First-principles data

We ran HSE06-D3(BJ)//r²SCAN+rVV10 on the reaction N-Hf(C5H5)(NMe2)2* + NH3 → N-Hf(C5H5)(NH2)(NMe2)* + HNMe2 (co-reactant's ligand exchange; following N-H* + HfCp(NMe2)3 → N-Hf(C5H5)(NMe2)2* + HNMe2; the grafted Hf is bonded to one NH of the surface) on NH₂/NH-terminated β-Si₃N₄(0001) (6.0 NH₂ nm⁻², 6.0 NH nm⁻²) (lateral cell area of 1.50 nm²) (remark: not checked against measurements) and found that its pre-reaction adsorption energy, negative when bound is -0.34 eV, its net reaction energy including product desorption, from separated reactants to separated products is 0.08 eV, its energy change from the separated reactants to the separated products, at the energetically preferred site found is -0.18 eV, its product-complex energy relative to the separated reactants (products adsorbed, not yet desorbed) is 0.11 eV and its energy required to desorb the gaseous product is -0.03 eV. When a Zn atom (bonded to 4 O at 1.88 to 2.14 Å) in a-InGaZnO (In:Ga:Zn = 1:1:2) (no defects, quench #2) is calculated with r²SCAN with semicore states (remark: such values missed their lab check; a learned potential made the glass; the sign means little, as η is near 1), the ⁶⁷Zn quadrupolar coupling constant C_Q is 25.3 MHz. We ran rev-vdW-DF2 on the reaction Ir(EtCp)(CO)* → Ir(CO)* + (EtCp)* on Ir(111) and found that its Ir-C bond length in the transition state (breaking bond) is 3.14 Å, its absolute value of the transition-state imaginary frequency, frozen slab is 43 cm-1, its Q_ads^TS (Bader, net) is -0.11 e and its zero-point vibrational energy correction to the forward reaction barrier is -0.08 eV. When Ru on Ta's site in amorphous Ta2N (mean over sites) is calculated with PBEsol on r²SCAN geometries (remark: not checked against measurements; a learned potential made the glass), the ΔE_sub, reference: bulk Ru, bulk Ta is 1.16 eV. We ran HSE06 hybrid DFT on Se adatom on free-standing monolayer InSe (remark: the same atoms are lower as another defect; not checked against measurements) and found that its neutral-state formation energy with the Se chemical potential set to elemental solid Se is 1.21 eV, its defect formation energy in the neutral charge state, In-rich limit is 2.50 eV and its defect formation energy in the neutral charge state, Se-rich limit is 1.21 eV. We ran ωB97M-V/SMD//B3LYP-D4 on the intermediate in the aqueous cleavage of the Ge-O bond of Ge(OGeH3)(OH)2-OGeH3 (a cluster model of GeO2) by F⁻ (3 further explicit waters, etchant at 1 mol/L, associative path; at this point: adduct) and found that its Wiberg index of the scissile Ge–O bond to the leaving group is 0.68, its central Ge atomic charge (IAO) is 1.73 e, its leaving-oxygen IAO charge is -0.92 e and its new-bond Ge–F Wiberg index is 0.43. We ran ωB97X-D3(BJ) on the transition state of the gas-phase reaction HfI4 + Si(NH2)(OSiH3)3 → Hf(NH2)I3 + SiI(OSiH3)3 (singlet path; second reactant: a molecular model of an amino group on oxide; surface modeled: silicon oxynitride) (remark: another of the model's groups binds in the highest saddle, which may lie too low) and found that its absolute frequency of the imaginary mode is 56 cm-1, its Hf–O bond length (additional bond between the reactants) is 2.19 Å, its order of the additional hafnium-oxygen bond between the two reacting species from Mayer analysis is 0.45, its I–Si bond length (additional bond between the reactants) is 3.44 Å, its order of the additional iodine-silicon bond between the two reacting species from Mayer analysis is 0.12 and its Hirshfeld charge of the first reactant fragment is -0.17 e. We ran DD-RSH-CAM on an Al_Ti center in ordered PbZr₀.₅Ti₀.₅O₃ (R3m) and found that its dNN(Al–O) at q = +1 is 1.80 Å, its magnitude of the Al displacement from its lattice site for defect charge +1 is 0.35 Å, its dNN(Al–O) at q = -1 is 1.90 Å and its magnitude of the Al displacement from its lattice site for defect charge -1 is 0.06 Å.